Simulation summary

Within DFT-PBEsol, Ca2Pt2Li (Immm) is found to have a DOS near EF (about ±0.2 eV) of 0.339 states/eV per atom, a Voigt–Reuss–Hill shear modulus of 32.08 GPa, an aggregate Young's modulus Y (VRH) of 83.61 GPa, a Poisson's ratio from the Hill-averaged bulk and shear moduli of 0.303, a longitudinal acoustic velocity (polycrystalline average) of 3.813 km/s and a transverse acoustic velocity vT in polycrystalline form of 2.026 km/s.

orthorhombic Zr₃AlTe (Cmcm) was studied in r2SCAN+SOC, where its DOS near EF (about ±0.2 eV) equals 0.742 states/eV per atom.

Within LDA+SOC, NiAs-type AlAs (+2% strain applied along the [0001] axis) is found to have a DOS near EF (about ±0.2 eV) of 0.230 states/eV per atom and a ⟨vF⟩ of 6.071 10⁵ m/s.

tetragonal Ti₄TaGe₅ (P4/mmm) was studied in DFT-r2SCAN, where its DOS near EF (about ±0.2 eV) equals 0.581 states/eV per atom.

HfPtNi4 (F-43m) (+2.25% shear strain between [001] and [110]) was studied in DFT-PBEsol, where its DOS near EF (about ±0.2 eV) equals 1.005 states/eV per atom, its elastic strain energy equals 2.215 meV/atom and its shearing stress equals 2.557 GPa.

tetragonal Sc₂ZnSb₄ (P-4m2) ((001) plane strained biaxially by +1.6%, remaining dimensions unchanged) was studied in DFT-r2SCAN (remark: doubtful: the k-mesh, or the interpolation on it, may be too coarse), where its DOS near EF (about ±0.2 eV) equals 0.332 states/eV per atom.

monoclinic Ca₃Cu₄In₂ (C2/m) was studied in vdW-DF, where its DOS near EF (about ±0.2 eV) equals 0.593 states/eV per atom.

Within WC, orthorhombic Ge₂Si₂C (Imm2) is found to have a DOS near EF (about ±0.2 eV) of 0.096 states/eV per atom.

Ti2Te3 (R-3) (+3% biaxial strain in the (10-10) plane) was studied in r2SCAN+D3(BJ)-ATM, where its DOS near EF (about ±0.2 eV) equals 0.748 states/eV per atom.

Within DFT-PBEsol, rhombohedral In₃Al₂N₂As₃ (R3m) (-1.2% biaxial strain parallel to (0001)) is found to have a DOS near EF (about ±0.2 eV) of 0.073 states/eV per atom, an elastic strain energy of 2.915 meV/atom and a half-trace of the in-plane stress tensor (compression negative) of -1.915 GPa.

orthorhombic NiGe ([010], [100] shear strain component = +1.5%) was studied in DFT-PBEsol, where its DOS near EF (about ±0.2 eV) equals 0.300 states/eV per atom, its elastic strain energy equals 1.105 meV/atom and its shearing stress equals 1.794 GPa.

Within DFT-PBEsol, Sc5Co4Ge (P4/mmm) (on the lattice of Sc5Co4Sn) is found to have a DOS near EF (about ±0.2 eV) of 0.504 states/eV per atom.

Within DFT-PBEsol, cubic Hf₄Se (Pm-3m) is found to have a DOS near EF (about ±0.2 eV) of 0.708 states/eV per atom, a Voigt–Reuss–Hill shear modulus of 59.41 GPa, an aggregate Young's modulus Y (VRH) of 153.7 GPa, a c11 of 286.3 GPa, a c12 of 42.96 GPa and a c44 of 35.12 GPa.

Hf₂CSe MAX phase ((0001) plane strained biaxially by +2.4%, remaining dimensions unchanged) was studied in WC, where its DOS near EF (about ±0.2 eV) equals 0.188 states/eV per atom.

Within DFT-r2SCAN, tetragonal AlW₄Mo₅ (P4/mmm) is found to have a DOS near EF (about ±0.2 eV) of 0.687 states/eV per atom.

hexagonal MgAu₂Ga (P6₃/mmc) (+0.5% biaxial strain parallel to (11-20)) was studied in WC, where its DOS near EF (about ±0.2 eV) equals 0.219 states/eV per atom, its elastic strain energy equals 0.385 meV/atom and its half-trace of the in-plane stress tensor (compression negative) equals 0.749 GPa.

hexagonal UIr₃B₂ (P6/mmm) was studied in PBEsol+SOC, where its DOS near EF (about ±0.2 eV) equals 1.034 states/eV per atom, its largest atomic spin magnetic moment equals 1.581 μ_B and its maximum absolute site-resolved orbital moment m_orb equals 1.577 μ_B.

FeB-type TiSi (Pnma) (+1.2% shear strain between [001] and [100]) was studied in N12, where its DOS near EF (about ±0.2 eV) equals 0.326 states/eV per atom, its elastic strain energy equals 0.681 meV/atom and its shearing stress equals 1.298 GPa.

trigonal AuAgZn₂In₂ (P3m1) was studied in DFT-PBEsol, where its DOS near EF (about ±0.2 eV) equals 0.323 states/eV per atom.

Within DFT-r2SCAN, tetragonal WMn₂Ge (P4/mmm) (+0.75% biaxial strain parallel to (001)) is found to have a DOS near EF (about ±0.2 eV) of 0.309 states/eV per atom, a ⟨vF⟩ of 4.154 10⁵ m/s, an elastic strain energy of 2.059 meV/atom and a half-trace of the in-plane stress tensor (compression negative) of 3.598 GPa.

Within DFT (LDA), SrAgPb (P-62m) is found to have a DOS near EF (about ±0.2 eV) of 0.448 states/eV per atom.

orthorhombic LaGe (Cmcm) was studied in DFT-HSE06, where its DOS near EF (about ±0.2 eV) equals 0.607 states/eV per atom, its ⟨vF⟩ equals 3.872 10⁵ m/s, its Voigt–Reuss–Hill shear modulus equals 45.64 GPa, its aggregate Young's modulus Y (VRH) equals 112.2 GPa, its Poisson's ratio from the Hill-averaged bulk and shear moduli equals 0.229 and its longitudinal acoustic velocity (polycrystalline average) equals 4.463 km/s.

Hf2RuIr (Fm-3m) was studied in DFT-PBEsol, where its DOS near EF (about ±0.2 eV) equals 0.852 states/eV per atom, its ⟨vF⟩ equals 4.086 10⁵ m/s, its c11 equals 200.1 GPa, its c12 equals 230.6 GPa and its c44 equals 81.96 GPa.

NbIr (P4/mmm) (-1% uniaxial strain along [001]) was studied in DFT-PBEsol, where its DOS near EF (about ±0.2 eV) equals 0.790 states/eV per atom, its ⟨vF⟩ equals 6.280 10⁵ m/s and its σ (uniaxial, tension positive) equals -3.530 GPa.